Task: estimate the r2SCAN result for CaPt3In2 [P6/mmm].
Answer: CIELAB lightness L* 85, redness (a*) -5, color parameter b* 11 and C* (CIELAB color) 12

Task: estimate the r²SCAN+rVV10 result for Ag2Br5Cs2 [P4/mmm].
Answer: CIELAB lightness L* 27, redness (a*) 10, color parameter b* -7 and C* (CIELAB color) 12

Task: estimate the r2SCAN result for NiRhSnTi [F-43m].
Answer: CIELAB lightness L* 75, redness (a*) 4, color parameter b* -1 and C* (CIELAB color) 4

Task: estimate the r²SCAN+rVV10 result for As4Mg2Ra3 [C2/m].
Answer: CIELAB lightness L* 64, redness (a*) -2, color parameter b* -4 and C* (CIELAB color) 4

Q: What does r2SCAN give for Ge4PdRh3 [Pm]?
A: The CIELAB lightness L* is 77, the redness (a*) is -2, the color parameter b* is 1 and the C* (CIELAB color) is 2.

Q: What does r2SCAN give for Au4Ba3In2Mg2 [P-3m1]?
A: The CIELAB lightness L* is 84, the redness (a*) is -4, the color parameter b* is 3 and the C* (CIELAB color) is 5.

Q: What does r2SCAN give for Be2LiRh2 [P4/mbm]?
A: The CIELAB lightness L* is 74, the redness (a*) is 3, the color parameter b* is -1 and the C* (CIELAB color) is 3.

Task: estimate the r2SCAN result for AlMo2Ru [Immm].
Answer: CIELAB lightness L* 79, redness (a*) -1, color parameter b* -3 and C* (CIELAB color) 3